crystal  symmetry  system  theory  remark  result
wurtzite ZnO  P63mc  Co on Zn's site, charge +1, spin 2, about Cs symmetry, nucleus: O with 1 Co at 1.86 Å and 3 Zn at 2.02 to 2.06 Å, 1.86 Å from the atom with the most spin  HSE06  -  a_iso(¹⁷O) -14.5 MHz; ¹⁷O axial hyperfine parameter b with A∥ = a + 2b -3.52 MHz; ¹⁷O NQCC -1.11 MHz; nuclear quadrupole coupling asymmetry η 0.63; Voronoi atomic spin population ρ 0.200 electrons; local s-channel spin population (PAW-sphere projection) 0.008 electrons
monoclinic HfO2  -  interstitial Ti atom, charge +3, spin 1/2, about C1 symmetry, nucleus: O with 1 Ti at 1.95 Å and 3 Hf at 2.13 to 2.23 Å, 1.95 Å from the atom with the most spin  r2SCAN on HSE06 geometries  in a test radical the isotropic part was over 25% off the all-electron value  a_iso(¹⁷O) -5.63 MHz; ¹⁷O axial hyperfine parameter b with A∥ = a + 2b -6.85 MHz
ZnGaInO4  P2/m  Re-on-Ga substitution, Ga and Zn ordered in rows, charge +3, spin 1/2, about Cs symmetry, nucleus: O with 1 Re at 1.79 Å, 1 Ga at 2.07 Å and 1 Zn at 2.22 Å, 1.79 Å from the atom with the most spin, mean of 2 alike  HSE06  -  a_iso(¹⁷O) -1.97 MHz; ¹⁷O axial hyperfine parameter b with A∥ = a + 2b -6.19 MHz; ¹⁷O NQCC 3.33 MHz; nuclear quadrupole coupling asymmetry η 0.89; Voronoi atomic spin population ρ 0.027 electrons; Np↑ − Np↓ in the atom's PAW sphere 0.009 electrons
quartz (SiO2)  P3_221  Fe-on-Si substitution, charge +1, spin 3/2, about C2 symmetry, nucleus: O with 1 Si at 1.66 Å and 1 Fe at 1.69 Å, 1.69 Å from the atom with the most spin, mean of 2 alike  PBEsol on HSE06 geometries  -  a_iso(¹⁷O) -26.2 MHz; ¹⁷O axial hyperfine parameter b with A∥ = a + 2b 4.82 MHz; ¹⁷O NQCC -3.45 MHz; Voronoi atomic spin population ρ 0.194 electrons
alpha-Al2O3  R-3c  pair made of an interstitial H atom and a Ge-on-Al substitution, charge -1, spin 1/2, about C3 symmetry, nucleus: O with 3 Al at 1.80 to 1.90 Å, 2.46 Å from the atom with the most spin, mean of 3 alike  DD-PBE0 on HSE06 geometries  -  a_iso(¹⁷O) -52.1 MHz; ¹⁷O axial hyperfine parameter b with A∥ = a + 2b -10.2 MHz; ¹⁷O NQCC 2.51 MHz; Voronoi atomic spin population ρ 0.068 electrons
monoclinic ZrO2  P2_1/c  As-on-Zr substitution, charge 0, spin 1/2, about C1 symmetry, nucleus: O with 1 As at 1.79 Å and 2 Zr at 2.14 to 2.16 Å, 1.79 Å from the atom with the most spin  HSE06  this charge is never the stable one  a_iso(¹⁷O) -0.76 MHz; ¹⁷O axial hyperfine parameter b with A∥ = a + 2b -7.01 MHz; ¹⁷O NQCC -5.46 MHz; nuclear quadrupole coupling asymmetry η 0.41; Voronoi atomic spin population ρ 0.036 electrons; Np↑ − Np↓ in the atom's PAW sphere 0.031 electrons
β-Ga2O3  C2/m  Fe-on-Ga substitution, charge +1, spin 2, on the Ga site with 6 O at a mean 2.00 Å, about C1 symmetry, nucleus: O with 2 Ga at 1.84 to 1.94 Å and 1 Fe at 1.96 Å, 1.96 Å from the atom with the most spin  DD-PBE0 on HSE06 geometries  the ground state is unsure  a_iso(¹⁷O) -20.9 MHz; ¹⁷O axial hyperfine parameter b with A∥ = a + 2b -4.44 MHz; ¹⁷O NQCC 4.53 MHz; Voronoi atomic spin population ρ 0.181 electrons
HfSiO4  I41/amd  vacancy of Hf next to interstitial H, charge 0, spin 1/2, about C1 symmetry, nucleus: O with 1 Si at 1.70 Å and 1 Hf at 2.40 Å, with the most spin  PBEsol on HSE06 geometries  this charge is never the stable one  a_iso(¹⁷O) -17.3 MHz; ¹⁷O axial hyperfine parameter b with A∥ = a + 2b -90.7 MHz; ¹⁷O NQCC -9.23 MHz; Voronoi atomic spin population ρ 0.624 electrons
ordered Hf0.5Zr0.5O2  Pc  Cu-on-Hf substitution, polar orthorhombic phase, Hf and Zr in alternate (001) planes, charge +2, spin 3/2, about C1 symmetry, nucleus: O with 1 Hf at 2.04 Å, 1 Zr at 2.15 Å and 1 O at 2.31 Å, 2.88 Å from the atom with the most spin  HSE06  a lower, rearranged state exists  a_iso(¹⁷O) -14.4 MHz; ¹⁷O axial hyperfine parameter b with A∥ = a + 2b -37.0 MHz; ¹⁷O NQCC -11.9 MHz; nuclear quadrupole coupling asymmetry η 0.32; Voronoi atomic spin population ρ 0.712 electrons; local s-channel spin population (PAW-sphere projection) 0.010 electrons
bixbyite In2O3  Ia-3  C on O's site next to a vacancy of O, charge +1, spin 1/2, about C1 symmetry, nucleus: O with 4 In at 2.15 to 2.30 Å, 2.95 Å from the atom with the most spin  HSE06  this charge is never the stable one  a_iso(¹⁷O) -25.5 MHz; ¹⁷O axial hyperfine parameter b with A∥ = a + 2b -8.50 MHz; ¹⁷O NQCC 3.10 MHz; nuclear quadrupole coupling asymmetry η 0.34; Voronoi atomic spin population ρ 0.047 electrons; local s-channel spin population (PAW-sphere projection) 0.003 electrons